DFT results

Al$_{4}$InPSb$_{4}$ (space group No. 8) was studied in PET-MAD-S 1.6+D3(BJ) (machine-learned potential), where its softest optical mode frequency at q = 0 (negative if unstable) equals 41.08 cm⁻¹.
H$_{6}$PdPt (space group No. 148) was studied in DFT-PBEsol, where its K$_{0}$ equals 38 GPa.
HfInPd$_{2}$ (space group No. 65) was studied in DFT-HSE06, where its calculated band gap equals 0.00 eV. In the lab, HfInPd2 (Heusler, Fm-3m) shows a band gap of 0 eV (a metal, no gap).
CaKO$_{4}$RbSn (space group No. 10) (+1.5% equibiaxial strain in (001)) was studied in DFT-HSE06, where its calculated band gap equals 3.67 eV.
Zr4PtCu (space group I422) was studied in DFT-HSE06, where its softest optical mode frequency at q = 0 (negative if unstable) equals 102.6 cm⁻¹.
Within OFR2, Ti$_{3}$W$_{5}$ (space group No. 229) is found to have a mean atomic volume of 15.6 Å^3/atom.
Within vdW-DF2, NbSn$_{2}$Te$_{2}$ (space group No. 139) is found to have a density of states within about 0.2 eV of the Fermi energy of 0.792 states/eV per atom.
BeCd$_{2}$Se$_{4}$Zn (space group No. 111) was studied in DFT-r2SCAN, where its ΔH$_{f}$ equals -0.78 eV per atom.
CrReFeAl (space group Pmmm) was studied in DFT-PBEsol, where its lattice parameter along the a axis equals 2.945 Å, its cell parameter along the b axis equals 3.990 Å, its c-axis length equals 4.191 Å, its mass density equals 10.82 g/cm^3, its average nearest-neighbor distance equals 2.479 Å and its average distance between Cr and its 14 nearest neighbours equals 2.688 Å.
Within DFT-PBEsol, Cd$_{2}$S$_{3}$SeZn$_{2}$ (space group No. 38) (remark: doubtful) is found to have a static dielectric constant κ of 10.0.
BGaP$_{2}$ (space group No. 26) was studied in M06-2X, where its calculated band gap equals 3.43 eV.
Within DFT-HSE06, BeHgZnS3 (space group Imm2) is found to have a calculated band gap of 2.37 eV.